First-principles data

- gas-phase reaction CH2NH → HCN + H2: r²SCAN-D4//PBE0-D3(BJ) (remark: the same calculation in ωB97M-V missed its lab check on main-group barriers) ΔH‡(298 K), single step 383.1 kJ mol⁻¹
- H/Si(100)-(2×1) at 1 ML coverage (one H on each dimerized Si), band of the bend of CH bonded to two C and Ru (the 5th highest in wavenumber of 6 such; 2 modes per cell) at the reacting site after the step Si-H* + RuCp2 → Si-Ru(C5H5)* + CpH, slab model with a cell area of 1.2 nm²: rev-vdW-DF2 (remark: the product may have lower forms) ω_harm (intensity-weighted mean) 879 cm⁻¹
- diamond (carbon), substitutional oxygen: r²SCAN (remark: the spin is unsure) unpaired-spin count for q = +2 0.0, unpaired-spin count for q = +1 1, unpaired-spin count for q = -1 1, unpaired-spin count for q = -2 0.0, local magnetic moment on the O atom in charge state +1, within its PAW sphere 0.07 μB, local magnetic moment on the O atom in charge state -1, within its PAW sphere 0.09 μB
- (0001)-oriented β-Si3N4 with 6.0 NH2 and 6.0 NH surface species per nm², band of the N-H stretch of weakly hydrogen-bonded NH bonded to Hf and Si (one mode per cell) at the reacting site after the step N-H* + Hf(NEtMe)4 → N-Hf(NEtMe)3* + HNEtMe, slab model with a cell area of 1.5 nm²: GGA-PBEsol (remark: the product may have lower forms) average interatomic distance in the bonds that stretch 1.026 Å
- non-crystalline In–Ga–Zn oxide with [In]:[Ga]:[Zn] = 3:1:2, O atom (bonded to 2 In, 1 Ga and 1 Zn; 2.77 Å from the defect) at an O vacancy holding one H (charge -1; as H on metal; the missing O was bonded to 2 In and 2 Zn; nearest metals In at 1.3 Å, In at 1.7 Å, In at 2.8 Å, Zn at 3.8 Å and Ga at 3.8 Å): r²SCAN (remark: such values missed their lab check; a learned potential made the glass; metals trap two of the electrons, and in HSE06 such forms are almost never as stable as charge +1) ¹⁷O quadrupole coupling C_Q (eQV_zz/h) 1.43 MHz, quadrupolar asymmetry parameter ηQ 0.51
- Si–N bond cleavage by aqueous OH⁻ in the silicon nitride cluster model Si(NH2)F2-N(SiH3)2, 3 extra explicit H2O, [etchant] = 1 M, associative pathway: PBE0-D3(BJ)/SMD//B3LYP-D4 (remark: this method missed its lab check; in ωB97M-V/SMD it lies below a neighboring minimum, so is no barrier from that side) ΔG‡ of TS4 (H transfer) measured from the separated reactants at 25 °C 1.3 kJ mol⁻¹
- isolated W adatom on Ru(0001) under 1.5% biaxial compressive strain: r²SCAN+rVV10 (remark: not checked against measurements) adatom migration barrier for hopping in the most favorable direction 0.651 eV
- face-centered cubic Cu(100) with one adsorbed Cl atom in each surface cell, 102 Å² surface supercell: LAK + Boltzmann transport (remark: the same calculation in r2SCAN missed its lab check) non-specularity 1 − p of electron scattering (0 if specular) 0.185, resistivity increase due to surface scattering times film thickness, per surface, for thick films 2.12 μΩ cm nm, diffuse scattering cross section per defect 18.2 Å², resistivity-thickness product increment from surface defects, per unit areal density (1 nm⁻²), referenced to the clean surface 2.08 μΩ cm nm